First-principles data

dipotassium nickel tetrafluoride (K₂NiF₄) [No. 139], under biaxial strain of -1.2% in the (001) plane / PBEsol+U / net spin moment: 0.3 μ_B/atom
O₆Si₂Ti [No. 5], under biaxial strain of -0.75% in the (001) plane / r²SCAN+D3(BJ) / strain energy per atom: 0.338 meV atom⁻¹ / mean in-plane normal stress in the tension-positive convention: -0.525 GPa